Computed values

At the PET-MAD-S 1.6 (machine-learned potential) level, HgZn2SSe2 [No. 8] shows a bulk modulus of 59 GPa.

According to PBEsol, Al3BN2P2 [No. 115] has a bulk modulus of 151 GPa.

According to MACE-MPA-0 (machine-learned potential), MgNiO2 [I41/amd] (remark: not the ground state) has a bulk modulus of 157 GPa.

According to PET-MAD-S 1.6 (machine-learned potential), Na2LiVS2Se2 [No. 3] has a bulk modulus of 9 GPa.

According to AFQMC, zinc-blende ZnSe has a bulk modulus of 66 GPa. Measurements on it find a bulk modulus of 61.8 GPa.

According to PBEsol, intermetallic Ti2Al [No. 194] has a bulk modulus of 122 GPa.

At the MACE-MPA-0 (machine-learned potential) level, magnesium scandium indium nitride (MgSc2InN) [No. 123] shows a bulk modulus of 89 GPa.

According to PBEsol, intermetallic TaRhNi2 [No. 123] has a bulk modulus of 260 GPa.

According to PET-OMat-S (machine-learned potential), NiAgCu2 [P2/m] has a bulk modulus of 141 GPa.

At the PET-OMat-S (machine-learned potential) level, intermetallic LiTiPtIn [No. 216] shows a bulk modulus of 121 GPa.

At the MACE-MPA-0 (machine-learned potential) level, Ba3Zn2P4 [C2/m] shows a bulk modulus of 48 GPa.

At the HSE06 level, intermetallic Mn2FeIn [No. 216] (remark: not the ground state; doubtful) shows a bulk modulus of 76 GPa.

At the PET-OMAD-S (machine-learned potential) level, GaAl2N2P [No. 4] shows a bulk modulus of 143 GPa.

At the PBEsol level, copper aluminum bismuth selenide (CuAl2BiSe2) [No. 119] shows a bulk modulus of 60 GPa.

At the PBEsol level, intermetallic YAgAu2 [No. 139] shows a bulk modulus of 110 GPa.

According to MACE-MPA-0 (machine-learned potential), sodium thallium indium oxide (Na3Tl2InO6) [No. 12] has a bulk modulus of 73 GPa.

At the r2SCAN level, In2SnGeSe4 [No. 10] shows a bulk modulus of 57 GPa.

At the PET-OMat-S (machine-learned potential) level, Ti2Pd2Zn2InAl [No. 115] shows a bulk modulus of 119 GPa.

At the PBEsol level, ordered Sn0.1Ge0.9 [No. 44] shows a bulk modulus of 63 GPa.

According to rVV10, HgGaBr4 [P-1] has a bulk modulus of 15 GPa.

According to PET-OMat-S (machine-learned potential), intermetallic Mg4Bi [No. 164] has a bulk modulus of 40 GPa.

According to HSE06, intermetallic NbNi2 [No. 63] (remark: doubtful) has a bulk modulus of 221 GPa.

At the BEEF-vdW level, cadmium mercury zinc telluride (CdHg2ZnTe4) [No. 38] shows a bulk modulus of 32 GPa.

According to PBEsol, intermetallic Ta10CoCu [No. 12] has a bulk modulus of 209 GPa.